Within HSE06, Hg on Ge's site in rutile GeO2 [P42/mnm] (charge 0, spin 1, about D2h symmetry, nucleus: Hg with 6 O at 2.06 to 2.08 Å, part of the defect and with the most spin) (remark: the isotropic part lacks core polarization) is found to have a smallest principal ¹⁹⁹Hg hyperfine interaction constant by absolute value of -1302 MHz, a ¹⁹⁹Hg hyperfine tensor eigenvalue of intermediate absolute value of -1302 MHz and a ¹⁹⁹Hg principal hyperfine constant A_3 (largest in magnitude) of -1366 MHz.